Calculated properties

According to r²SCAN, the Ge(Zn) defect in ZnTe (zero net charge) has a Ge-Te bond length (4 nearest Te atoms) of 2.86 Å and a harmonic germanium–tellurium stretch constant for the 4 closest tellurium atoms of 3.5 eV/Å².